{"compound": "Ga2IClBr4", "space_group": "P1", "method": "HSE06+D3(BJ)", "lowest optical phonon at the zone centre (negative if imaginary) [cm⁻¹]": 59.03}
{"compound": "K3ScNb2O8", "space_group": "P-3m1", "method": "MACE-MPA-0 (machine-learned potential)", "lowest optical phonon at the zone centre (negative if imaginary) [cm⁻¹]": 31.74}
{"compound": "La3Ga2", "space_group": "I4/mmm", "system": "in the unit cell of La3Cd2", "method": "PBEsol", "lowest optical phonon at the zone centre (negative if imaginary) [cm⁻¹]": 41.60}
{"compound": "Cs3RbS2", "space_group": "P-4m2", "system": "under 0.5 GPa", "method": "r²SCAN+D3(BJ)-ATM", "lowest optical phonon at the zone centre (negative if imaginary) [cm⁻¹]": 43.06, "mean electronic relative permittivity": 3.277, "long-wavelength refractive index (mean over directions)": 1.810, "birefringence (extraordinary less ordinary index)": 0.000}
{"compound": "NbRh", "space_group": "P4/mmm", "system": "+0.8% biaxial strain in the (100) plane", "method": "r²SCAN", "lowest optical phonon at the zone centre (negative if imaginary) [cm⁻¹]": 149.0}
{"compound": "HfTaPt10", "space_group": "C2/m", "method": "r²SCAN", "lowest optical phonon at the zone centre (negative if imaginary) [cm⁻¹]": 67.51}
{"compound": "La3Zn2Ga", "space_group": "P4/mmm", "system": "under biaxial strain of +1.5% in the (100) plane, other dimensions fixed", "method": "r²SCAN", "lowest optical phonon at the zone centre (negative if imaginary) [cm⁻¹]": 55.64}
{"compound": "Zr8Pt2AgAu", "space_group": "I4/mmm", "system": "biaxially strained by -1.6% in the (100) plane", "method": "MACE-MPA-0 (machine-learned potential)", "lowest optical phonon at the zone centre (negative if imaginary) [cm⁻¹]": 40.93}
{"compound": "Mo2PtCo", "space_group": "Pmm2", "method": "PET-OMat-S (machine-learned potential)", "lowest optical phonon at the zone centre (negative if imaginary) [cm⁻¹]": 107.3}
{"compound": "TiNbSi2As2", "space_group": "P4mm", "method": "PET-OMat-S (machine-learned potential)", "lowest optical phonon at the zone centre (negative if imaginary) [cm⁻¹]": 107.5}
{"compound": "TaS2IBr", "space_group": "P-1", "method": "rVV10", "lowest optical phonon at the zone centre (negative if imaginary) [cm⁻¹]": 60.94}
{"compound": "In4GeS3", "space_group": "I4/mmm", "method": "HSE12", "lowest optical phonon at the zone centre (negative if imaginary) [cm⁻¹]": 45.20}
{"compound": "NbRh2Al3", "space_group": "P4/mmm", "system": "under biaxial strain of +2% in the (001) plane, other dimensions fixed", "method": "PET-OMat-S (machine-learned potential)", "lowest optical phonon at the zone centre (negative if imaginary) [cm⁻¹]": 98.14}
{"compound": "Ti6C5", "space_group": "C2/m", "method": "PBEsol", "lowest optical phonon at the zone centre (negative if imaginary) [cm⁻¹]": 267.4, "electron-phonon coupling constant λ": 0.221, "electrons' mean free path at 300 K [nm]": 12.23}
{"compound": "Ti3Co", "space_group": "Immm", "system": "+1.5% [100]/[001] shear strain", "method": "HSE06", "lowest optical phonon at the zone centre (negative if imaginary) [cm⁻¹]": 157.5}
{"compound": "Sr2Ag2PAs", "space_group": "P-6m2", "system": "under 4 GPa", "method": "r²SCAN", "lowest optical phonon at the zone centre (negative if imaginary) [cm⁻¹]": 63.24}